First-principles data

According to PBE, rhombohedral HfZr3CN3 in R3m, No. 160 ((0001) plane strained biaxially by -1.2%) has an ε_⊥ (normal to the (0001) plane) of 0.877 %.